Li₅Zr₆As₈ (R3̄m)
functional: DFT-r2SCAN
ΔE_f: -1.09 eV/atom